Within DFT-PBEsol, Sn substituting for Sb in Sr2Pd4P3Sb in P-4m2 (1 in 4) is found to have a ΔE_sub of 0.0 eV.
A substitutional Cl impurity at the Te site (next to 1 Cd and 3 Zn) in monoclinic Cd3HgZn2Te6 in No. 6 (1 out of 12) was studied in DFT (r2SCAN), where its ΔE_sub equals 0.6 eV.
A substitutional Ta impurity at the Ti site in tetragonal TiNb2Mo5 in No. 139 (1 out of 4) was studied in SevenNet-l3i5 (machine-learned potential), where its ΔE_sub equals 0.2 eV.
Within DFT (r2SCAN), Bi substituting for Nb in ferroelectric LiNbO3 in R3c (1 in 8) is found to have a ΔE_sub of 7.5 eV.
Within r²SCAN+rVV10, a substitutional Fe impurity at the Cr site in tetragonal V3Cr2 in No. 139 (1 out of 10) is found to have a ΔE_sub of -0.6 eV.
A substitutional P impurity at the Se site (site 1 of 4) in 6R-TaSe2 in No. 160 (1 out of 16) was studied in PET-OMat-S (machine-learned potential) (remark: doubtful: it includes the strain energy of another functional's geometry), where its ΔE_sub equals 0.9 eV.
Within AM05, a substitutional Sb impurity at the P site (site 2 of 3) in monoclinic Ga7NP3As3 in No. 8 (1 out of 9) (remark: doubtful: it includes the strain energy of another functional's geometry) is found to have a ΔE_sub of 0.9 eV.
Within r²SCAN+SOC, a substitutional Ga impurity at the Si site in tetragonal La3Pd2Si2N3 in No. 139 (1 out of 10) is found to have a ΔE_sub of 0.8 eV.
A substitutional Cu impurity at the Mg site (site 2 of 2) in trigonal Mg2SiO4 in No. 164 (1 out of 12) was studied in DFT (r2SCAN), where its ΔE_sub equals 5.1 eV.
Within hybrid DFT (HSE06), As substituting for Si (site 5 of 8) in GeSi8C in Imm2 (1 in 40) is found to have a ΔE_sub of 0.4 eV.
Ge substituting for Sb in Cs3SbTe3 in R3m (1 in 4) was studied in MACE-MPA-0+D3(BJ) (machine-learned potential), where its ΔE_sub equals 0.4 eV.
Within DFT-PBEsol, a substitutional Se impurity at the Si site (site 1 of 2) in alpha-Si3N4 (1 out of 12) is found to have a ΔE_sub of 7.6 eV.
A substitutional Zn impurity at the Sn site in cubic BaSnO3 in No. 221 (1 out of 8) was studied in r²SCAN+D3(BJ), where its ΔE_sub equals 5.0 eV.
Within DFT-PBEsol, Pt substituting for Ag in Au2Ag in I4/mmm (1 in 9) (remark: doubtful) is found to have a ΔE_sub of 0.0 eV.
Sn substituting for In (site 2 of 3) in In3PAs2 in P21 (1 in 12) was studied in DFT (r2SCAN) (remark: doubtful), where its ΔE_sub equals 1.2 eV.
Al substituting for B (site 1 of 6) in B8N3P4As in Pmm2 (1 in 32) was studied in r²SCAN+rVV10, where its ΔE_sub equals 0.1 eV.
A substitutional As impurity at the S site (site 4 of 4) in trigonal TaSn3S8 in No. 164 (1 out of 24) was studied in optB88-vdW (remark: doubtful: it includes the strain energy of another functional's geometry), where its ΔE_sub equals 2.0 eV.
A substitutional Cd impurity at the Pd site in monoclinic Sc3Pd2Zn7 in No. 12 (1 out of 6) was studied in r²SCAN+rVV10 (remark: doubtful: it includes the strain energy of another functional's geometry), where its ΔE_sub equals 0.9 eV.
Within DFT (LDA), Sn substituting for Ta in TaSi2 in P3212 (1 in 9) (remark: doubtful: it includes the strain energy of another functional's geometry) is found to have a ΔE_sub of 5.2 eV.
Br substituting for I (site 2 of 4) in RaI4 in P-1 (1 in 24) was studied in DFT (r2SCAN), where its ΔE_sub equals -0.4 eV.
A substitutional Mn impurity at the Ag site in tetragonal AgGa2Se4 in No. 111 (1 out of 4) was studied in DFT (LDA) (remark: doubtful: it includes the strain energy of another functional's geometry), where its ΔE_sub equals -0.2 eV.
A substitutional As impurity at the S site in rhombohedral Sc2GeS in No. 166 (1 out of 7) was studied in DFT-PBEsol (remark: doubtful), where its ΔE_sub equals 1.4 eV.
Within r²SCAN+SOC, a substitutional Pb impurity at the In site in hexagonal AuIn in No. 194 (1 out of 16) (remark: doubtful: it includes the strain energy of another functional's geometry) is found to have a ΔE_sub of 0.5 eV.
Within hybrid DFT (HSE06), a substitutional Co impurity at the Bi site (next to 6 Te) in trigonal Bi3Te2S in No. 164 (1 out of 18) (remark: doubtful: it includes the strain energy of another functional's geometry) is found to have a ΔE_sub of 1.2 eV.
Cd substituting for Li (13-fold site) in Li2Sb in P31c (1 in 36) was studied in SG4, where its ΔE_sub equals 0.6 eV.
Within DFT-PBEsol, a substitutional Pb impurity at the Ag site in orthorhombic Ba5Ag2Sn in No. 69 (1 out of 8) is found to have a ΔE_sub of -0.8 eV.
Sb substituting for Te (site 1 of 5) in Pb7HgTe8 in Pmmm (1 in 16) was studied in optB86b-vdW (remark: doubtful: it includes the strain energy of another functional's geometry), where its ΔE_sub equals 1.3 eV.
Y substituting for Sc in LaScAl2 in Fm-3m (1 in 8) was studied in PET-OMat-S (machine-learned potential), where its ΔE_sub equals 0.0 eV.
A substitutional P impurity at the S site (next to 2 Hg and 2 Zn) in monoclinic HgZn5S3Se3 in No. 6 (1 out of 6) was studied in DFT (r2SCAN), where its ΔE_sub equals 1.9 eV.
Within vdW-DF2, a substitutional Al impurity at the Zn site (site 1 of 3) in tetragonal La2Au3Zn4Ga in No. 115 (1 out of 16) (remark: doubtful: it includes the strain energy of another functional's geometry) is found to have a ΔE_sub of -0.4 eV.
Within PET-OMat-S (machine-learned potential), a substitutional Ga impurity at the Si site in tetragonal HfSn2SiO8 in No. 119 (1 out of 4) is found to have a ΔE_sub of 4.3 eV.
A substitutional Bi impurity at the Te site (site 5 of 5) in monoclinic ordered GeSb2Se1.5Te2.5 in No. 8 (1 out of 15) was studied in rVV10, where its ΔE_sub equals 0.5 eV.